At the r2SCAN-D4//ωB97X-D3(BJ) level, gaseous AlMe2(dmae) (name: (2-dimethylaminoethoxo)dimethylaluminium) (remark: not checked against measurements) shows a vertical ionization energy of 8.02 eV and an IP_ad of 7.73 eV.
At the ωB97M-V//ωB97X-D3(BJ) level, gaseous BHFCl (name: chlorofluoroborane) shows a vertical ionization energy of 12.34 eV and an IP_ad of 11.92 eV.
At the ωB97M-V//ωB97X-D3(BJ) level, gaseous Sn(OtBu) (name: (tert-butoxo)tin) (remark: not checked against measurements) shows a vertical ionization energy of 6.46 eV, an IP_ad of 6.23 eV, an EA_vert of 0.71 eV, an adiabatic electron affinity (AEA) of 0.88 eV and a vertical detachment energy of the anion of 0.96 eV.
According to PBE0-D3(BJ)//ωB97X-D3(BJ), gaseous Zr(NMe2)(OH)3 (name: (dimethylamido)trihydroxozirconium) (remark: not checked against measurements) has a vertical ionization energy of 7.88 eV and an IP_ad of 7.22 eV.
At the CCSD(T)//ωB97X-D3(BJ) level, gaseous Fe(CO)3 (name: tricarbonyliron) (remark: not checked against measurements; a large triples correction; spin-contaminated) shows a vertical ionization energy of 7.50 eV.
According to B2GP-PLYP-D3(BJ)//ωB97X-D3(BJ), gaseous MoCl4(OiPr) (name: tetrachloro(isopropoxo)molybdenum) (remark: not checked against measurements) has a vertical ionization energy of 8.31 eV, an EA_vert of 2.77 eV, an adiabatic electron affinity (AEA) of 3.36 eV and a vertical detachment energy of the anion of 3.60 eV.
At the B2GP-PLYP-D3(BJ)//ωB97X-D3(BJ) level, gaseous SnCl3Br (name: bromotrichlorotin) (remark: not checked against measurements) shows a vertical ionization energy of 11.40 eV, an IP_ad of 10.81 eV, an EA_vert of 1.44 eV, an adiabatic electron affinity (AEA) of 2.53 eV and a vertical detachment energy of the anion of 3.64 eV.
According to ωB97M-V//ωB97X-D3(BJ), gaseous Ga(tBu)2 (name: bis(tert-butyl)gallium) (remark: not checked against measurements) has a vertical ionization energy of 6.42 eV, an IP_ad of 5.55 eV, an EA_vert of 0.77 eV, an adiabatic electron affinity (AEA) of 1.19 eV and a vertical detachment energy of the anion of 1.48 eV.
According to B2GP-PLYP-D3(BJ)//ωB97X-D3(BJ), gaseous TaOI2 (name: diiodooxotantalum) (remark: not checked against measurements) has a vertical ionization energy of 8.36 eV and an IP_ad of 8.00 eV.
According to r2SCAN-D4//ωB97X-D3(BJ), gaseous AsOCl3 (name: trichlorooxoarsenic) (remark: not checked against measurements) has a vertical ionization energy of 11.11 eV, an IP_ad of 10.53 eV, an EA_vert of 1.56 eV, an adiabatic electron affinity (AEA) of 3.02 eV and a vertical detachment energy of the anion of 4.11 eV.
At the B2GP-PLYP-D3(BJ)//ωB97X-D3(BJ) level, gaseous LuS (name: lutetium monosulfide) (remark: not checked against measurements) shows a vertical ionization energy of 6.86 eV, an IP_ad of 6.88 eV, an EA_vert of 1.73 eV, an adiabatic electron affinity (AEA) of 1.82 eV and a vertical detachment energy of the anion of 1.82 eV.
At the B2GP-PLYP-D3(BJ)//ωB97X-D3(BJ) level, gaseous WO2H(OiPr) (name: hydrido(isopropoxo)dioxotungsten) (remark: not checked against measurements; spin-contaminated) shows a vertical ionization energy of 11.26 eV.
According to B2GP-PLYP-D3(BJ)//ωB97X-D3(BJ), gaseous WF4(OH) (name: tetrafluoro(hydroxo)tungsten) (remark: not checked against measurements) has a vertical ionization energy of 9.10 eV, an IP_ad of 8.44 eV and an EA_vert of 1.25 eV.
According to B2GP-PLYP-D3(BJ)//ωB97X-D3(BJ), gaseous HfCl2(NH2)2 (name: diamidodichlorohafnium) (remark: not checked against measurements) has a vertical ionization energy of 9.88 eV, an IP_ad of 9.17 eV, an adiabatic electron affinity (AEA) of 0.17 eV and a vertical detachment energy of the anion of 1.68 eV.
According to r2SCAN-D4//ωB97X-D3(BJ), gaseous NbCl5(OH2) (name: aquapentachloroniobium) (remark: not checked against measurements) has a vertical ionization energy of 10.00 eV, an IP_ad of 9.58 eV, an EA_vert of 2.32 eV, an adiabatic electron affinity (AEA) of 2.82 eV and a vertical detachment energy of the anion of 3.02 eV.
According to B2GP-PLYP-D3(BJ)//ωB97X-D3(BJ), gaseous Sn(SH)2 (name: bis(sulfanyl)tin) (remark: not checked against measurements) has a vertical ionization energy of 9.03 eV, an IP_ad of 8.81 eV, an EA_vert of 0.78 eV, an adiabatic electron affinity (AEA) of 1.11 eV and a vertical detachment energy of the anion of 1.45 eV.
According to r2SCAN-D4//ωB97X-D3(BJ), gaseous HBr (name: hydrogen bromide) (remark: this method's mean absolute error is over its lab check's limit) has a vertical ionization energy of 11.57 eV.
According to PBE0-D3(BJ)//ωB97X-D3(BJ), gaseous BCl3(py) (name: trichloro(pyridine)boron) (remark: not checked against measurements) has a vertical ionization energy of 9.62 eV, an IP_ad of 9.24 eV, an EA_vert of 1.00 eV, an adiabatic electron affinity (AEA) of 1.42 eV and a vertical detachment energy of the anion of 1.67 eV.
At the PBE0-D3(BJ)//ωB97X-D3(BJ) level, gaseous IrClBr (name: bromochloroiridium) (remark: not checked against measurements) shows a vertical ionization energy of 9.61 eV, an EA_vert of 2.89 eV, an adiabatic electron affinity (AEA) of 2.99 eV and a vertical detachment energy of the anion of 3.12 eV.
At the PBE0-D3(BJ)//ωB97X-D3(BJ) level, gaseous SnCl3(NEtMe) (name: trichloro(ethylmethylamido)tin) (remark: not checked against measurements) shows a vertical ionization energy of 8.75 eV, an EA_vert of 0.59 eV, an adiabatic electron affinity (AEA) of 2.00 eV and a vertical detachment energy of the anion of 3.18 eV.
According to B2GP-PLYP-D3(BJ)//ωB97X-D3(BJ), gaseous BBr3(CO) (name: tribromo(carbonyl)boron) (remark: not checked against measurements) has a vertical ionization energy of 10.01 eV, an IP_ad of 9.76 eV, an EA_vert of 0.61 eV, an adiabatic electron affinity (AEA) of 1.84 eV and a vertical detachment energy of the anion of 3.02 eV.
According to r2SCAN-D4//ωB97X-D3(BJ), gaseous ZrCl(OEt) (name: chloro(ethoxo)zirconium) (remark: not checked against measurements; a ground state's spin is unsure; not a one-electron transition, so may not be a spectrum's first strong band) has a vertical ionization energy of 6.75 eV.
According to r2SCAN-D4//ωB97X-D3(BJ), gaseous AlBr2 (name: aluminium dibromide) (remark: not checked against measurements) has a vertical ionization energy of 8.59 eV, an EA_vert of 1.71 eV, an adiabatic electron affinity (AEA) of 2.24 eV and a vertical detachment energy of the anion of 2.74 eV.
According to ωB97M-V//ωB97X-D3(BJ), gaseous Ni(CO)2(CNMe) (name: dicarbonyl(methyl isocyanide)nickel) (remark: not checked against measurements; the double hybrid and the other functionals disagree) has a vertical ionization energy of 7.12 eV and an IP_ad of 6.52 eV.